Computed values

transition-state theory on HSE06-D3(BJ)//r2SCAN+rVV10 run on amorphous SiO2 with 4.1 OH per 100 Å² of surface, reaction [C2H3O2]* + WF6 → F* + [C2H3O2]WF5 at a full inhibitor layer of acetic acid (bound by AcOH + OH* → C2H3O2* + H2O; 3.4 per nm²), less one molecule per cell,, at a gas pressure of 10 Pa, in a 1.45 nm² simulation cell (remark: not checked against measurements; an unconfirmed saddle; one patch of a glass that a learned potential made; the slab has a lower form; with estimated vibrations) finished: log10 of the surface reaction rate constant relative to the adsorbed state, k in s⁻¹, T = 400 °C = 2.9
transition-state theory on HSE06-D3(BJ)//r2SCAN+rVV10 run on a-Si3N4 slab terminated by NH2 (4.3 nm⁻²) and NH (4.3 nm⁻²), reaction [CHO2]* + MoCl5 → Cl* + [CHO2]MoCl4 at a full inhibitor layer of HCOOH (bound by HCOOH + NH2* → CHO2* + NH3; 4.3 per nm²), at a gas pressure of 10 Pa, in a 1.16 nm² simulation cell (remark: not checked against measurements; its edge-sharing tetrahedra may be unusually reactive; one patch of a glass that a learned potential made; the slab has a lower form; with estimated vibrations) finished: log10 of the surface reaction rate constant relative to the adsorbed state, k in s⁻¹, T = 400 °C = -4.4